DFT results

an As dangling bond (backed by two Ga) with Se in place of the As near the interface of Al2O3 on As-terminated GaAs(001), 0.7 Å into the GaAs from interface 1, the upper As-terminated (001) face of GaAs against Al2O3 by TASK (remark: one site in one model; one charge is only metastable; the same calculation in HSE06 missed its lab check) -> thermodynamic charge transition level ε(+2/0) referenced to the GaAs valence band maximum -0.44 eV